Computed values

Ag4La2Ca5Si4 (Immm, no. 71) by a learned potential, on a structure that the potential relaxed and DFT didn't => equilibrium volume V0 from ML force field relaxation only (no DFT relaxation) 24.79 A^3/atom, MLFF formation energy E_form of the MLFF-optimised structure without DFT re-optimisation -0.431 eV per atom, MLIP energy above competing phases (MLIP-relaxed structure, no DFT relaxation) 52 meV/atom
TiCrNa2N4 (I-4, no. 82) by r²SCAN => V/N 13.6 A^3/atom
NiTa3S6 (P6322) by a learned potential, on slabs that it relaxed and DFT didn't => mean surface energy γ of the equilibrium morphology (slabs relaxed by ML force field, not by DFT) 1.10 J/m², area fraction of the dominant facet family in the Wulff shape (MLIP-relaxed slabs, no DFT relaxation) 37 %, equilibrium morphology flatness from MLFF-optimised slabs without DFT re-optimisation 1.97, elongation of the Wulff construction from slabs optimized with a machine learning interatomic potential but not with DFT 1, Wulff shape sphericity (MLIP-relaxed slabs, no DFT relaxation) 0.88
Lu2HgS4 (Fd-3m), (111) surface by r2SCAN+rVV10 => specific surface energy 0.82 J/m²